First-principles data

A (0001)-cut slab of NbSi$_{2}$ (about 13 Å thick, with Ta for the outermost Nb) was studied in DFT (PBE), where its density of states within about 0.2 eV of the Fermi level equals 0.683 states/eV per atom.
Within DFT (PBE), an AgCuAl(010) slab (space group Imm2, #44) (7.9 Å film) is found to have a density of states within about 0.2 eV of the Fermi level of 0.301 states/eV per atom.
an ordered RuP$_{0.5}$Sb$_{0.5}$(100) slab (space group Pmn2$_{1}$, #31) (4.7 Å film) was studied in DFT (PBEsol), where its density of states within about 0.2 eV of the Fermi level equals 1.017 states/eV per atom.
Within RPBE+D3, a CaBe$_{2}$Ge$_{2}$(100) slab (space group P4/nmm, #129) (3.9 Å film) (remark: doubtful) is found to have a density of states within about 0.2 eV of the Fermi level of 0.362 states/eV per atom.